First-principles data

When B on Ga's site next to a vacancy of Ga in zinc-blende GaAs in F-43m (charge -1, spin 1, about Cs symmetry, nucleus: As with 4 Ga at 2.45 to 2.48 Å, 4.07 Å from the atom with the most spin, mean of 2 alike) is calculated with PBEsol on HSE06 geometries (remark: the isotropic part lacks core polarization; in a test radical the isotropic part was over 25% off the all-electron value), the ⁷⁵As isotropic hyperfine coupling constant a<sub>iso</sub> is 6.65 MHz and the ⁷⁵As anisotropic HFCC (A∥ − A<sub>iso</sub>)/2 is 7.74 MHz.